* α-cristobalite SiO2(101) surface with 4.9 single silanol groups per nm², band of the rock of CH3 bonded to N (mixed with the antisymmetric N-C stretch of CH3 bonded to N; bend of OH bonded to Si; the 3rd highest in wavenumber of 3 such; one mode per cell) at the reacting site before the step O-Mo(NMe2)3* → O-MoH(NMe2)2* + MeN=CH2 (earlier: Mo(NMe2)4 binds at O-H and loses NMe2 as HNMe2), simulation cell of 1.6 nm²: rev-vdW-DF2 (remark: not checked against measurements) IIR per cell (E ⊥ surface) 4.9 km/mol